Computed values

Task: estimate the r2SCAN+rVV10 result for the reaction GaCl3(g) → GaCl2* + Cl* (dissociative adsorption) at two neighbouring atoms of a step's edge (bare Si and bare Si) on otherwise H-covered Si(001)-2×1 with unrebonded SB steps (4.73 nm² cell) (remark: the saddle covers only a later part of the step).
Answer: transition-state interatomic distance of the Ga–Si bond made in the reaction 2.45 Å, transition-state interatomic distance of the Cl–Si bond made in the reaction 2.14 Å, TS bond length of the Ga–Cl bond that is cleaved 2.85 Å and lower bound on the imaginary frequency of the transition state 27 cm⁻¹